Computed values

Task: estimate the DD-RSH-CAM result for a palladium atom occupying a germanium lattice site in zincblende Ge0.5Si0.5 (remark: less sure for a partly filled d or f shell; a charge may not be stable).
Answer: transition level above valence band (-1/-2) 0.98 eV and transition level below conduction band (-1/-2) 0.03 eV